Computed values

r2SCAN+rVV10 gives the band of the bend of CH bonded to two C and Hf (mixed with the C-C stretch of CH bonded to two C and Hf; the 3rd highest in wavenumber of 6 such; 2 modes per cell) at the reacting site after the step O-H* + (O)2Hf(C5H5)(NMe2)* → (O)3Hf(C5H5)* + HNMe2 (earlier: HfCp(NMe2)3 binds at O-H and loses NMe2 as HNMe2, then the grafted group loses NMe2 as HNMe2 to another O-H) on amorphous SiO2 surface carrying 4.1 × 10¹⁴ OH/cm² (supercell cross-section 1.5 nm²) (remark: one small patch, and a learned potential made the glass; the product may have lower forms) a proportion of the band due to the named motion of 80 %.